First-principles data

ωB97M-V/SMD//B3LYP-D4 run on TS1 for Ge-Si hydrolysis of GeF₃-SiH₃ (SiGe cluster model) in water, 3 further explicit waters, in pure water, associative path; at this point: Ge-O forms and 2 H transfers finished: Wiberg bond index of the Ge–Si bond to the leaving group = 0.90, central Ge atomic charge (IAO) = 1.47 e, IAO charge on the leaving Si = 0.46 e, Wiberg bond order of the Ge–O bond being formed = 0.17